Simulation summary

ordered GaAs0.25Sb0.75 (Pmm2), with the lattice vectors of In4AsSb3 | PBEsol | lowest zone-centre optic mode frequency (negative when imaginary): 54.89 1/cm
Ca3RhC4 (C2/m) | PBEsol | ΔHf: -0.17 eV/atom
K2NiF4-type Rb2MnF4 | AM05 (remark: not the ground state) | net magnetization: 0.71 Bohr magnetons per atom
Zr3Co (Cmcm), +2.25% shear strain between [010] and [001] | LDA | electronic density of states near the Fermi level (within about 0.2 eV): 1.228 states/eV per atom
BaNiSe3 (P63/mmc) | r2SCAN | electronic density of states near the Fermi level (within about 0.2 eV): 0.428 states/eV per atom
MgTaCo2 (P4/mmm) | HSE06 (remark: doubtful) | ΔHf: -0.18 eV/atom
In3Ga2Bi2 (C2/m) | AM05 | electronic density of states near the Fermi level (within about 0.2 eV): 0.424 states/eV per atom
ordered In0.5Ga0.25Al0.25As0.75P0.25 (Cm) | PBEsol | mean atomic volume: 24.6 Å3/atom